Computed values

Crystal & Symmetry & Case & Functional & Remark & Smallest-magnitude principal value of the ⁷⁵As hyperfine tensor [MHz] & Intermediate-magnitude principal value of the ⁷⁵As hyperfine tensor [MHz] & ⁷⁵As A-tensor principal value A$_3$ (ordered by increasing magnitude) [MHz] \\
\hline
zinc-blende GaAs & F-43m & As on Ga's site next to Te on As's site, charge 0, spin 1/2, about C3v symmetry, nucleus: As with 4 Ga at 2.45 to 2.46 Å, 6.15 Å from the atom with the most spin, mean of 6 alike & DFT-HSE06 & the isotropic part lacks core polarization; in a test radical the isotropic part was over 25% off the all-electron value & 42.2 & 43.8 & 46.5 \\